## rhombohedral MgZn3C4N8 (No. 166)
HSE06 results
formation energy: -0.18 eV/atom

## triclinic platinum tin selenide PtSnSe3 (No. 1), P1 ordering
optPBE-vdW results
remark: doubtful: it includes the strain energy of another functional's geometry
formation energy: -0.18 eV/atom

## orthorhombic Pd-Pt-Sn compound PdPt7Sn (No. 44)
SCAN+rVV10 results
formation energy: -0.18 eV/atom

## monoclinic platinum nickel boride Pt2Ni3B2 (No. 12)
LDA results
remark: doubtful: it includes the strain energy of another functional's geometry
formation energy: -0.26 eV/atom

## monoclinic cobalt nickel germanide Co5NiGe4 (No. 6)
SevenNet-l3i5 (machine-learned potential) results
formation energy: -0.18 eV/atom

## hexagonal Ti2Se3Te (No. 187)
SCAN+rVV10 results
remark: doubtful: it includes the strain energy of another functional's geometry
formation energy: -1.00 eV/atom

## triclinic Ag2ZnBr2I2 (No. 1)
r2SCAN+SOC results
formation energy: -0.70 eV/atom

## orthorhombic Hf4C3O (No. 65)
vdW-DF-C09 results
remark: doubtful: it includes the strain energy of another functional's geometry
formation energy: -1.59 eV/atom